Simulation summary

LaGd3Pt4Bi4 (space group P-43m) by PBE -> highest zone-centre vibration of the computed cell 145.2 cm⁻¹, largest spin moment on one atom 6.953 μB, energy of mixing from GdPtBi and LaPtBi in the F-43m structure 4.977 meV/atom
MgGe3O4, sheet by LDA -> highest zone-centre vibration of the computed cell 655.5 cm⁻¹
Au3Y3SeS5 (space group R3) by PBE -> highest zone-centre vibration of the computed cell 292.7 cm⁻¹
Zn3MgO4 (space group Pm-3m) by r2SCAN -> highest zone-centre vibration of the computed cell 492.3 cm⁻¹, energy of mixing from ZnO and MgO in the Fm-3m structure -3.526 meV/atom
NaBa2O6Cl (space group Fm-3m) by MACE-MPA-0 (machine-learned potential) -> highest zone-centre vibration of the computed cell 527.7 cm⁻¹
Ga6Te3Se2S, sheet by PBE -> highest zone-centre vibration of the computed cell 291.6 cm⁻¹
rock-salt AgBr by PBE -> highest zone-centre vibration of the computed cell 115.3 cm⁻¹
Zn4SeS3 (space group P-43m) by PET-MAD-S 1.6 (machine-learned potential) -> highest zone-centre vibration of the computed cell 306.2 cm⁻¹, energy of mixing from ZnS and ZnSe in the F-43m structure 8.506 meV/atom
Y3Au3Se4S2 (space group R3) by PBE -> highest zone-centre vibration of the computed cell 279.0 cm⁻¹, energy of mixing from AuYS2 and AuYSe2 in the P3m1 structure -33.73 meV/atom
W3SeS5, sheet by Stillinger-Weber (force field) -> highest zone-centre vibration of the computed cell 483.4 cm⁻¹
GeSiO4 (space group I41/amd) by PBE -> highest zone-centre vibration of the computed cell 948.8 cm⁻¹
BiTaO4 (space group Cmmm) by PBE -> highest zone-centre vibration of the computed cell 741.3 cm⁻¹
Pb4SeS3 (space group Pm-3m) by PBEsol -> highest zone-centre vibration of the computed cell 113.3 cm⁻¹, energy of mixing from PbS and PbSe in the Fm-3m structure 10.30 meV/atom
VScCa2O6 (space group I4/m) by PBE -> highest zone-centre vibration of the computed cell 783.1 cm⁻¹
AgMg3 (space group Immm) by EAM (force field) (remark: doubtful: it relaxed to a cell whose proportions differ from the given one's by over 8%) -> highest zone-centre vibration of the computed cell 307.4 cm⁻¹, energy of mixing from Mg and Ag in the P63/mmc structure 116.7 meV/atom
MoWTaAs2P (space group Cm) by SevenNet-l3i5 (machine-learned potential) -> highest zone-centre vibration of the computed cell 328.1 cm⁻¹, energy of mixing from TaWMoP3 and TaWMoAs3 in the Amm2 structure 31.33 meV/atom